DFT results

crystal & space group & case & functional & remark & defect formation energy [eV] \\
\hline
Ti2Ta3C5 & R-3m & neutral Ta vacancy defect (site 2 of 2), 40-atom cell, from the pure elements & r2SCAN meta-GGA & - & 4.03 \\
Co2Sb3 & R-3c & neutral N interstitial, 30-atom cell, Co-rich & DFT (PBEsol) & - & 1.44 \\
Co2NiAl & I-4m2 & neutral Ni vacancy, 32-atom cell, from the pure elements & HSE06 hybrid DFT & doubtful: it includes the strain energy of another functional's geometry & 1.35 \\
Bi2AuY & P4/mmm & neutral Au vacancy defect, 32-atom cell, from the pure elements & DFT (PBEsol) & - & 0.59 \\